First-principles data

one-shot HSE06 on r2SCAN+rVV10 orbitals and geometries run on a free-standing (100) film of 8 cation layers cut from tetragonal (P42/nmc) HfO2, indexed on a 3.6 × 3.6 × 5.2 Å cell, with 4 H2O taken up on each face per 37 Å² cell (remark: not checked against measurements; it may have no barrier to the lower form; some molecules are loosely bound and turn easily; sensitive to the arrangement of H; only metastable; the k-mesh can miss a band edge) finished: χ (from bulk CBM, face with higher E_vac) = 1.72 eV, bulk-referenced electron affinity (lower-vacuum-level side) = 1.14 eV
rev-vdW-DF2 run on reaction Rh(cod)* + O* → Rh(cyclo[CH2CH2CHCHCH2CHCHCH])* + OH* on Rh(111), cod: 1,5-cyclooctadiene finished: C–H distance in the transition state, breaking bond = 1.50 Å, transition-state H–O distance for the bond being formed = 1.13 Å, abs(ν_imag) at the TS, rigid slab = 1048 1/cm, Q_ads^TS (Bader, net) = -0.29 e, zero-point energy correction to the forward activation energy = -0.17 eV
r²SCAN run on interstitial chlorine in amorphous InGaZnO4, charge -1, as a chloride ion, with Cl bonded to Ga at 2.50 Å, In at 2.66 Å, Zn at 2.77 Å, In at 2.96 Å (remark: a learned potential made the glass) finished: maximum harmonic wavenumber ν̃_max of the defect atoms, host held fixed = 264 1/cm, net charge on that Cl (Bader partitioning) = -0.70 e
transition-state theory with Eckart tunneling on PW6B95-D3(BJ)//ωB97X-D3(BJ) run on the gas-phase ligand exchange ReF6 + Al(CH3)3 → Re(CH3)F5 + Al(CH3)2F (remark: not checked against measurements; strong spin-orbit coupling is left out) finished: log10(k∞/cm³ molecule⁻¹ s⁻¹) at 100 °C = -17.0, log10(k∞/cm³ molecule⁻¹ s⁻¹) at 200 °C = -16.6, log10(k∞/cm³ molecule⁻¹ s⁻¹) at 300 °C = -16.2, log10(k∞/cm³ molecule⁻¹ s⁻¹) at 400 °C = -16.0
RPBE//rev-vdW-DF2 run on scission of surface-bound SiI3CH3 into surface-bound CH3 and SiI3 on Mo(110) (remark: it probably has a faster way to split; only an estimate, as no saddle converged; a reactant or product has no intact minimum) finished: ETS relative to the gas-phase reactant = 0.09 eV
optB88-vdW//r2SCAN+rVV10 run on a-SiO2 with a surface OH coverage of 4.1 per nm², RuO4 adsorbed on a full inhibitor layer of benzotriazole (bound by benzotriazole + OH* → C6H4N3* + H2O; 2.1 per nm²), lateral cell area: 1.45 nm² (remark: not checked against measurements; one patch of a glass that a learned potential made; the slab has a lower form) finished: molecular E_ads, negative for exothermic adsorption = -0.73 eV
LDA run on Zn and Sn co-doped wurtzite AlN (25% and 25% of cation sites, respectively), fully relaxed, single Al24Zn12Sn12N48 SQS (remark: the same calculation in r2SCAN+rVV10 missed its lab check) finished: electronic dielectric constant in the basal plane = 6.09, ion-clamped dielectric constant parallel to c = 6.44
transition-state theory with Eckart tunneling on ωB97M-V//ωB97X-D3(BJ) run on gas-phase reaction Ru(tmm)(CO)2 + Si(OH)(NH2)3 → RuH(OSi(NH2)3)(tmm)(CO)2, second reactant: a molecular model of a silanol on nitride; surface modeled: silicon nitride; tmm: trimethylenemethane (remark: not checked against measurements; in ωB97M-V at 300 °C it's limited by the product's own Gibbs energy, so only an upper bound; the pair has a much lower bound form, so the molecule may stay on the site instead; the new group bends back onto the metal, which a surface may not allow; a species has a lower, rearranged form; needs a change of spin, so may be far slower; a species is a high-lying triplet, not what would really form) finished: singlet-channel log₁₀[k∞(100 °C)/(cm³ molecule⁻¹ s⁻¹)] = -29.7, singlet-channel log₁₀[k∞(200 °C)/(cm³ molecule⁻¹ s⁻¹)] = -26.6, singlet-channel log₁₀[k∞(300 °C)/(cm³ molecule⁻¹ s⁻¹)] = -24.6, singlet-channel log₁₀[k∞(400 °C)/(cm³ molecule⁻¹ s⁻¹)] = -23.2
PBEsol on HSE06 geometries run on beta-Ga2O3 in C2/m, interstitial O next to interstitial O, charge +1, spin 1/2, about C1 symmetry, nucleus: Ga with 6 O at 1.91 to 2.04 Å, 2.02 Å from the atom with the most spin (remark: this charge is never the stable one; the isotropic part lacks core polarization) finished: A_iso(⁶⁹Ga) = -44.5 MHz, axial hyperfine coupling constant b of ⁶⁹Ga (with A∥ = a + 2b) = 2.21 MHz
CCSD(T)//ωB97X-D3(BJ) run on SnI3 → SnI2 + I (gas phase) (remark: not checked against measurements) finished: bond dissociation energy at 0 K = 0.95 eV
r²SCAN run on non-crystalline In-Ga oxide of metal composition In:Ga = 3:1, O atom (bonded to 4 In; 3.39 Å from the defect) at interstitial H (charge -1; as a hydroxyl; nearest metals In at 2.6 Å, In at 2.6 Å, In at 2.6 Å, In at 2.8 Å and In at 3.1 Å) (remark: not checked against measurements; a learned potential made the glass; it may ionize in a larger cell; metals trap two of the electrons, and in HSE06 such forms are almost never as stable as charge +1; includes a lasting rearrangement of the glass; without the cell's charged background, about 0.2 eV higher per unit of positive charge; with the core hole its sign may differ) finished: initial-state ΔBE(O 1s) vs. the O mean in the defect-free film = -0.34 eV, initial-state O 1s core-level shift (CLS) from the same atom's binding energy in the pristine structure = -0.12 eV
HSE06 on r2SCAN+rVV10 geometries run on Hf0.5Zr0.5O2:Al,Ce (antipolar Pbca, Al = 12.5% of cations, Ce = 6.25% of cations, compensating V_O = 3.12% of O sites), fully relaxed, single Hf13Zr13Al4Ce2O62 SQS (remark: not checked against measurements) finished: shift of the highest occupied level from its position in the polar Pca2_1 phase, using anion alignment = -0.01 eV, ΔE_CBM vs polar Pca21 phase (anion alignment) = 0.03 eV
ωB97M-V run on gas-phase reaction Si2H6 → SiH4 + SiH2 (remark: this method missed its lab check on main-group barriers; the saddle lies below the separated products) finished: single-step activation enthalpy at 298 K = 174.4 kJ mol⁻¹, Eyring activation entropy at 298 K and 1 bar (single step) = 13 J/(mol K)
RPBE run on the Ni adatom on Al-terminated D513 Ni2Al3(10-11), ideal cut, lowest-energy termination (remark: not checked against measurements) finished: effective formation energy with chemical potentials set by the stoichiometric bulk crystal at 300 °C = 0.74 eV
RPBE run on H atom at a Σ9 [1-10] asymmetric tilt boundary with (111)/(-1-15) boundary planes in fcc Cu, 1.00 nm² per solute atom (remark: only its sign in r2SCAN was checked against measurements) finished: Rice-Wang embrittlement energy per solute atom, signed negative for embrittlers and positive for cohesion enhancers, solute at its lowest-energy site on either fracture surface = -0.56 eV
HSE run on B3 AlAs, Ru at the Al position (RuAl) finished: ZPL energy for electron capture by the +1 charge state = 1.21 eV, E_rel (e⁻ capture at q = +1) = 0.23 eV, average vibrational quantum for electron capture by a centre of charge +1 = 31 meV, Huang–Rhys factor S (lower bound, electron capture, q = +1) = 7.5, classical CC-diagram barrier to nonradiative electron trapping by a defect of charge +1 = 1.05 eV, luminescence peak if a centre of charge +1 captures an electron radiatively = 0.98 eV